monolayer PbSnSSe adopting the SnS structure, with Sn and S located above Pb and Se, relaxed from a polar start
functional: r2SCAN+rVV10
remark: not checked against measurements; another form is lower than the polar one
Pb-S distance (Pb with 5 neighbors): 2.66 Å
shortest Pb-Se distance (Pb with 5 neighbors): 2.94 Å
longest Pb-Se distance (Pb with 5 neighbors): 3.16 Å
shortest Sn-S distance (Sn with 5 neighbors): 2.71 Å
longest Sn-S distance (Sn with 5 neighbors): 3.43 Å
Sn-Se distance (Sn with 5 neighbors): 2.71 Å